When Ru(cyclo[CH2CHCHCHCHCH])(PhEt) adsorbed on Ru(0001) (PhEt: ethylbenzene) is calculated with rev-vdW-DF2, the shortest ruthenium-ruthenium bond from adsorbate to surface is 2.29 Å, the d_min(H–Ru), adsorbate H to surface Ru is 1.92 Å, the d_min(C–Ru), adsorbate C to surface Ru is 2.12 Å, the length of the longest C-C bond within the adsorbed species is 1.53 Å, the longest C–H bond in the adsorbed species is 1.17 Å and the longest Ru–C bond in the adsorbed species is 2.33 Å.